* MoN (molybdenum mononitride) (space group Pnma), iridium diffusing by the vacancy mechanism, replacing molybdenum, paired with a molybdenum vacancy, with b < c < a: r²SCAN Bader charge on Ir in the most stable configuration 0.75 e, Ir magnetic moment in the lowest-energy configuration 0 Bohr magnetons, relaxation volume in the lowest-energy state -4.6 Å3, shortest Ir–N interatomic distance in the most stable configuration 2.05 angstrom
* niobium nitride Nb4N3 (space group I4/mmm), iridium diffusing by the vacancy mechanism, Nb-site substitutional–vacancy pair, vacancy also on the Nb site: r²SCAN q_Bader(Ir) at the transition state 0.16 e, Ir magnetic moment at the saddle point 0 Bohr magnetons, saddle-point relaxation volume -5.2 Å3, shortest Ir-N interatomic distance at the saddle point 2.09 angstrom
* an extra Ir atom in amorphous SiBCN with 8% H, charge -1, mean over cells' lowest sites: r²SCAN (remark: the glass is a bond-switching model; the guest binds to a flaw of the glass in some cells) Bader partial charge of iridium -0.66 e, total spin moment of the cell 0.0 Bohr magnetons
* an extra Ir atom in amorphous Ga2O3, charge +2, mean over cells' lowest sites: r²SCAN (remark: a learned potential made the glass; charge or spin leaves the guest in some cells) Bader partial charge of iridium 1.16 e, total spin moment of the cell 1 Bohr magnetons
* Ir(111) surface with a 1/4 ML (2×2) oxygen overlayer in fcc hollow sites, surface Ir atom (bonded to H and 9 Ir; 1.2 Å below the adsorbate-free surface's top heavy atom) beside intact adsorbed SiH3(NEt2), surface coverage 0.98 nm⁻²: r²SCAN on r²SCAN+rVV10 geometries (remark: at best metastable, as a reacted form is lower) Bader charge on Ir in the ground state -0.04 e, Bader atomic charge q(Ir) in the core-hole final state, hole charge counted -0.20 e